First-principles data

| Formula | Symmetry | System | Theory | Remark | Result |
|---|---|---|---|---|---|
| Cu₂InSi | No. 11 | (100) surface, d_slab = 7.9 Å | PBEsol | - | specific surface energy 1.27 J/m^2 |
| Ta₄GeSi | No. 124 | - | rev-vdW-DF2 | doubtful: it includes the strain energy of another functional's geometry | ΔH_f -0.37 eV atom⁻¹ |